When orthorhombic BaCaHfZrO<sub>6</sub> [No. 47] is calculated with PBEsol, the volume per atom is 14.1 Å³ per atom.
When rhombohedral Mg<sub>4</sub>Zn<sub>3</sub>O<sub>7</sub> [No. 166] (R-3m configuration, 43% heteroatomic pairs) is calculated with rigid-ion Morse (force field), the VRH shear modulus G is 105.8 GPa, the Hill Young's modulus E<sub>H</sub> is 264.8 GPa, the energy relative to the R3m ordering is -0.135 meV/atom, the Poisson's ratio (Hill) is 0.251, the isotropic aggregate V<sub>P</sub> is 7.856 km/s and the transverse elastic wave velocity in the polycrystal is 4.529 km/s.
When trigonal HgZnS<sub>2</sub> [No. 156] ((0001) biaxial strain, ε = -3%) is calculated with TPSS, the volume per atom is 22.3 Å³ per atom.
We ran PET-OMAD-S (machine-learned potential) on monoclinic PdPtGeSi [No. 6] ((001) biaxial strain, ε = +1%) and found that its volume per atom is 15.5 Å³ per atom.
When Ga4TeSeS2 [P3m1] (+1% uniaxial strain along [1-100]) is calculated with optB88-vdW, the energy difference ΔE with respect to the unstrained lattice is 0.483 meV/atom and the uniaxial normal stress (compression negative) is 0.640 GPa.
When SrMgHfZrO6 [Pmm2] (at 8 GPa) is calculated with PBEsol, the volume per atom is 13.3 Å³ per atom.
We ran BLYP on trigonal Mo<sub>7</sub>CrN<sub>8</sub> [No. 156] ((0001) biaxial strain, ε = +3.6%) (remark: doubtful: the average over energy may be far from the value at the Fermi level itself, and can even change the other way) and found that its density of states N(E) averaged over approximately E<sub>F</sub> ± 0.4 eV is 0.460 states/eV per atom.
When T′-La<sub>2</sub>CuO<sub>4</sub> is calculated with WC (remark: doubtful), the density of states N(E) averaged over approximately E<sub>F</sub> ± 0.2 eV is 0.117 states/eV per atom.
We ran PBEsol on Mn2Ni2N [Cmmm] and found that its density of states N(E) averaged over approximately E<sub>F</sub> ± 0.2 eV is 0.769 states/eV per atom, its degree of spin polarisation around E<sub>F</sub> is -24.06 % and its largest on-site spin moment is 2.558 μ_B.
We ran optB88-vdW on rhombohedral ZnGeN<sub>2</sub> [No. 160] and found that its formation energy is -0.11 eV per atom.
When monoclinic SnSSe [No. 9] is calculated with PBEsol, the electron effective mass is 0.22 mₑ.
We ran PET-OMAD-S (machine-learned potential) on trigonal HfZrMo<sub>4</sub>N<sub>6</sub> [No. 149] and found that its K<sub>0</sub> is 307 GPa.
When hexagonal Co<sub>2</sub>Si [No. 189] (at p = 5 GPa) is calculated with PBEsol, the calculated bandgap is 0.00 eV. Experimentally, Co2Si (Pnma) at ambient pressure has a band gap of 0 eV (metallic, no gap).
We ran SevenNet-0 (machine-learned potential) on trigonal Ag<sub>3</sub>FBr<sub>2</sub> [No. 164] and found that its volume per atom is 21.4 Å³ per atom.
When cubic Sc<sub>3</sub>GaN<sub>4</sub> [No. 221] is calculated with PBE, the isotropic aggregate V<sub>P</sub> is 8.861 km/s, the transverse elastic wave velocity in the polycrystal is 5.378 km/s and the Debye temperature (elastic) is 791.6 K.
We ran PBEsol on MoS [P63/mmc] and found that its density of states N(E) averaged over approximately E<sub>F</sub> ± 0.2 eV is 0.927 states/eV per atom and its mean magnitude of the group velocity on the Fermi surface is 4.384 10⁵ m/s.